Computed values

compound, symmetry, system, method, lowest optical phonon at the zone centre (negative if imaginary) [cm⁻¹]
WC-type TaN, -, -2.4% biaxial strain in the (0001) plane, PBEsol, 558.1
MoTe2, -, "freestanding sheet, +0.8% uniaxial strain in its plane, at right angles to a shortest lattice vector", CHGNet 0.3.0+D3(BJ) (machine-learned potential), 94.16
PtNi3SiGe3, No. 6, -, MACE-MPA-0 (machine-learned potential), 79.79
PbSrF4, No. 166, -, optB88-vdW, 63.39